Simulation summary

At the r2SCAN+rVV10 level, K3Se6Tm2Y [C2/m] shows an electron effective mass m* of 0.52 m_0.

According to DFT-r2SCAN, Cu2O5V [Pnnm] has an electron effective mass m* of 3.90 m_0.

At the r2SCAN+rVV10 level, CeCsSeTe [P-3m1] shows an electron effective mass m* of 20.00 m_0.

According to r2SCAN+U+rVV10, Fe2PoBr8 [C2/m] has an electron effective mass m* of 1.50 m_0.

According to DFT-r2SCAN, SrI2·2H2O [C2/c] has an electron effective mass m* of 0.30 m_0.

According to DFT-r2SCAN, Na2O10Sm2Ti3 [I4/mmm] has an electron effective mass m* of 0.63 m_0.

At the DFT-r2SCAN level, BiGa2S4 [P4/nnc] shows an electron effective mass m* of 3.00 m_0.

According to DFT-r2SCAN, F12SrTl4Zn3 [Im-3m] has an electron effective mass m* of 0.58 m_0.

At the r2SCAN+rVV10 level, CdFrNdSe3 [Cmcm] shows an electron effective mass m* of 0.28 m_0.

At the r2SCAN+rVV10 level, BKSe3Tl2 [P21/m] shows an electron effective mass m* of 0.54 m_0.

According to r2SCAN+rVV10, AgCsNpS3 [Cmcm] has an electron effective mass m* of 4.60 m_0.

At the r2SCAN+rVV10 level, BaCuLaSe3 [Pnma] shows an electron effective mass m* of 0.79 m_0.

According to r2SCAN+U, F6FrInMn [Imma] has an electron effective mass m* of 0.55 m_0.

According to r2SCAN+rVV10, K2Se4TiZn [I-4] has an electron effective mass m* of 1.00 m_0.

According to r2SCAN+U, Li3Ni2O6Sb [C2/m] has an electron effective mass m* of 0.53 m_0.

According to DFT-r2SCAN, AgF6NaZn2 [C2/c] has an electron effective mass m* of 0.53 m_0.